{"formula": "Al4La2O9", "sg": "Pbam", "xc": "r²SCAN", "remark": "has imaginary modes", "lowest phonon frequency ω_min (imaginary shown as negative) [cm-1]": -119, "maximum phonon frequency [cm-1]": 980, "maximum longitudinal phonon frequency at the Gamma point [cm-1]": 980}
{"formula": "C2N4OY2", "sg": "C2/c", "case": "at 300 K", "xc": "r²SCAN", "κL,a [W/(m·K)]": 4.1, "lattice contribution to the b-axis thermal conductivity [W/(m·K)]": 4.3, "c-axis lattice thermal conductivity [W/(m·K)]": 5.3}
{"formula": "CrVAsO6", "sg": "P42nm", "xc": "r2SCAN+U and HSE06", "clamped-ion dielectric permittivity ε(∞)": 5.60, "lattice contribution to the permittivity ε_latt": 15.0, "refr. index": 2.37, "double refraction": 0.153, "R (below Eg)": 0.165, "electronic polarizability [Å³ per formula unit]": 12.4}
{"formula": "CrGeMnO6", "sg": "P4_2nm", "xc": "r2SCAN+U", "mean force-constant self-term for Mn [N/m]": 435, "mean force-constant self-term for Cr [N/m]": 416, "mean force-constant self-term for Ge [N/m]": 362, "mean force-constant self-term for O [N/m]": 263}
{"formula": "Ba4GeP4", "sg": "P-43n", "xc": "r2SCAN+rVV10", "vib. free energy (50 K) [meV per atom]": 27, "vib. free energy (100 K) [meV per atom]": 21, "vib. free energy (200 K) [meV per atom]": -2, "vib. free energy (298 K) [meV per atom]": -37, "vib. free energy (600 K) [meV per atom]": -186, "vib. free energy (1000 K) [meV per atom]": -444}
{"formula": "AsKLi2", "sg": "Pmmn", "xc": "r²SCAN", "static dielectric constant κ": 10.4}
{"formula": "GaAlN2", "sg": "P3m1", "xc": "r²SCAN", "ωLO,max [cm-1]": 836}
{"formula": "cesium iodate", "sg": "Pmn2_1", "xc": "r²SCAN", "frequency of the strongest IR mode [cm-1]": 742, "integrated molar absorption coefficient of the strongest IR band [km/mol]": 671, "IR intensity summed over all modes [km/mol]": 1921, "ωLO,max [cm-1]": 808}
{"formula": "IrO4Ru", "sg": "I4_1md", "xc": "r²SCAN", "remark": "without LO-TO splitting", "highest Γ-point phonon frequency [cm-1]": 735}
{"formula": "La4O8Si", "sg": "Pnma", "case": "at 600 K", "xc": "r²SCAN", "κL,a [W/(m·K)]": 1.1, "lattice contribution to the b-axis thermal conductivity [W/(m·K)]": 1.5, "c-axis lattice thermal conductivity [W/(m·K)]": 1.7}
{"formula": "scheelite hafnium germanate", "xc": "r²SCAN", "slope of the VB edge energy vs. temperature at T = 300 K in a fixed cell [meV/K]": 0.41, "VBM ZPR (fixed lattice) [meV]": 306, "valence band edge shift at 300 K (fixed lattice) [meV]": 372}
{"formula": "SrZrO3", "sg": "Imma", "case": "electrons", "xc": "HSE06 with spin–orbit coupling", "absolute Seebeck coefficient S(T = 600 K) at doping level N = 1e+18 cm⁻³ [μV K⁻¹]": -566, "absolute Seebeck coefficient S(T = 600 K) at doping level N = 1e+19 cm⁻³ [μV K⁻¹]": -369, "absolute Seebeck coefficient S(T = 600 K) at doping level N = 1e+20 cm⁻³ [μV K⁻¹]": -187, "absolute Seebeck coefficient S(T = 600 K) at doping level N = 1e+21 cm⁻³ [μV K⁻¹]": -92}
{"formula": "O4TiV", "sg": "Pmn2_1", "xc": "r2SCAN+U and HSE06", "static dielectric constant κ": 26.0}
{"formula": "SrAl2Te4", "sg": "P4/nbm", "case": "at 600 K", "xc": "r2SCAN+rVV10", "phonon frequency at which cumulative κ_lat reaches 50% of the total [cm-1]": 35, "phonon frequency at which cumulative κ_lat reaches 90% of the total [cm-1]": 298}
{"formula": "S3TeZr2", "sg": "C2/m", "case": "holes", "xc": "HSE06 with spin–orbit coupling", "absolute Seebeck coefficient S(T = 900 K) at doping level N = 1e+18 cm⁻³ [μV K⁻¹]": 143, "absolute Seebeck coefficient S(T = 900 K) at doping level N = 1e+19 cm⁻³ [μV K⁻¹]": 190, "absolute Seebeck coefficient S(T = 900 K) at doping level N = 1e+20 cm⁻³ [μV K⁻¹]": 171}
{"formula": "AlIn7Sb8", "sg": "F-43m", "case": "electron carriers", "xc": "r2SCAN with spin–orbit coupling", "remark": "The undoped crystal's own electrons and holes change the coefficient by 10 μV/K or more up to 10¹⁸ per cm³ at 600 K and up to 10¹⁸ at 900 K, and the second set's often at heavier doping and lower temperature too. Those values hang on the gap, and on giving electrons and holes the same relaxation time. r2SCAN usually makes a gap too narrow. HSE06 gives these bands a gap of 0.38 eV", "absolute Seebeck coefficient S(T = 300 K) at doping level N = 1e+18 cm⁻³ [μV K⁻¹]": -71, "absolute Seebeck coefficient S(T = 300 K) at doping level N = 1e+19 cm⁻³ [μV K⁻¹]": -32}
{"formula": "rubidium tetraperoxotantalate", "sg": "I-42m", "xc": "r²SCAN", "rubidium phonon band centre [cm-1]": 81, "tantalum phonon band centre [cm-1]": 188, "oxygen phonon band centre [cm-1]": 408}
{"formula": "Al2Se2SrTe2", "sg": "Cccm", "case": "at 600 K", "xc": "r2SCAN+rVV10", "median phonon group velocity (heat-carrying modes, minimum-κ direction) [km/s]": 1.7, "median lifetime of the phonons responsible for heat conduction along the hardest heat-flow direction [ps]": 3.3}
{"formula": "MnSnSr", "sg": "P4/nmm", "xc": "r²SCAN", "vib. free energy (50 K) [meV per atom]": 21, "vib. free energy (100 K) [meV per atom]": 15, "vib. free energy (200 K) [meV per atom]": -10, "vib. free energy (298 K) [meV per atom]": -47, "vib. free energy (600 K) [meV per atom]": -205, "vib. free energy (1000 K) [meV per atom]": -474}
{"formula": "YbPdGa2", "sg": "Cmcm", "xc": "r²SCAN", "remark": "without LO-TO splitting", "highest Γ-point phonon frequency [cm-1]": 212}
{"formula": "BaCuGdSe3", "sg": "Cmcm", "case": "at 600 K", "xc": "r2SCAN+rVV10", "force from third-order IFCs as % of that from second-order IFCs at classical thermal displacements": 29, "100 × τ_4ph⁻¹/τ_total⁻¹ for heat-carrying modes": 18, "wave-like tunneling share of κL in percent": 15}
{"formula": "BaNa2O6Si2", "sg": "P2_1", "case": "holes", "xc": "HSE06 with spin–orbit coupling", "maximum PF/τ at 300 K [×10¹⁰ W/(m K² s)]": 8.2, "maximum PF/τ at 600 K [×10¹⁰ W/(m K² s)]": 10, "maximum PF/τ at 900 K [×10¹⁰ W/(m K² s)]": 12}
{"formula": "AlCdSbTe", "sg": "R3m", "xc": "r2SCAN+rVV10", "computed bandgap energy [eV]": 1.50}
{"formula": "CsRbAuSb", "sg": "P21/m", "case": "at 300 K", "xc": "r2SCAN+rVV10", "phononic part of the thermal conductivity [W/(m·K)]": 0.45, "κ_lat without phonon-isotope scattering [W/(m·K)]": 0.45, "lattice thermal conductivity at a grain size of 100 nm [W/(m·K)]": 0.38, "lattice thermal diffusivity [mm²/s]": 0.42, "ρc_v [MJ/(m³ K)]": 1.06, "anharmonic phonon linewidth as a percentage of phonon frequency (weighted by heat capacity)": 4.9}